crystal	symmetry	case	theory	remark	electron affinity [eV]
PtTeSe<sub>4</sub>	C2/m	sheet, thickness of 3 layers	r²SCAN+D3(BJ)	-	4.9
Mg2SnSiAs4	I-4	(100) surface, 6.0 Å film	GGA-PBEsol	-	4.1
Cu<sub>2</sub>Ba<sub>3</sub>O<sub>5</sub>	-	(010) film, thickness t ≈ 8 Å (ordered-cell indices), Sr substitution at the outermost Ba sites	GGA-PBEsol	-	3.4
ScAlO3 perovskite	Pnma	(100) surface, 7.8 Å film	LDA	-	3.6
CdBaOS	-	(11-20) film, thickness t ≈ 8 Å (ordered-cell indices), Pb substitution at the outermost Ba sites	SG4	-	2.9
GaIn<sub>4</sub>As<sub>4</sub>Sb(010)	Cm	6.5 Å thick film	HISS	-	4.3
PtRbCsC<sub>2</sub>(11-20)	P3m1	8.2 Å thick film	GGA-PBEsol	-	1.7
CdI<sub>2</sub>	-	substitutional Hg on the Cd site in a sheet, 1 in every 12 substituted	GGA-PBEsol	-	4.3
RhPCl<sub>2</sub>	P3m1	sheet, thickness of 3 layers	rVV10	doubtful	6.9
ScCsGeBr<sub>6</sub>(11-20)	P312	7.0 Å thick film	GGA-PBEsol	-	3.6
IrSb<sub>2</sub>(010)	P2<sub>1</sub>/c	6.6 Å thick film	TPSS	-	4.4
NbNaKOF<sub>5</sub>(100)	P4/nmm	8.9 Å thick film	GGA-PBEsol	-	3.8
AgRbO<sub>2</sub>(100)	Cmcm	7.0 Å thick film	LDA	-	3.8
BiSrCsBr<sub>6</sub>(11-20)	P312	7.6 Å thick film	HISS	-	2.6
CuYOSe(100)	P4/nmm	3.8 Å thick film	mBEEF	-	3.0
Ta2NiGe	P21/m	(010) surface, 5.4 Å film	r²SCAN+rVV10	-	4.3
AlCsH<sub>2</sub>(100)	Cmcm	8.9 Å thick film	r²SCAN+SOC	-	1.9
ordered Mg<sub>0.2</sub>Zn<sub>0.8</sub>Se(100)	I-4	4.5 Å thick film	GGA-PBEsol	-	3.8
ZrSrO<sub>3</sub>(110)	C2/c	11.1 Å thick film	optB86b-vdW	-	2.8
cubic Li<sub>2</sub>S(110)	-	16.0 Å thick film	WC	-	2.0
In<sub>2</sub>BP<sub>3</sub>(100)	I-4m2	7.5 Å thick film	r²SCAN	-	4.6
LuNaPo<sub>2</sub>(11-20)	R-3m	4.4 Å thick film	PBEsol+D3	-	3.3
SnLiBr<sub>3</sub>(010)	P2<sub>1</sub>/m	8.6 Å thick film	optB88-vdW	-	3.4
AgCuAl2Te4 (100)	No. 121	9.1 Å thick film	r²SCAN	-	4.2